DFT results

BEEF-vdW gives the (110) surface of RuRhCo (I4mm) (9.3 Å film) a magnetization M of 0.4 Bohr magnetons per atom. MACE-MPA-0 (machine-learned potential) gives Pb on the In site (Pb_{In}) (6-fold site) in ordered Mg0.5Cd0.5In2O4 (C2/m) (substituted fraction x = 1/8) a substitutional energy of 2.1 eV. DFT (r2SCAN) predicts that Zr2InAl (I-4m2) has a cell length a of 4.167 Å and a cell parameter along the c axis of 9.719 Å. r2SCAN+rVV10 predicts that Pb on the Al site (Pb_{Al}) in In2AlPSb2 (I-4m2) (substituted fraction x = 1/5) (remark: doubtful) has a substitutional energy of 1.3 eV.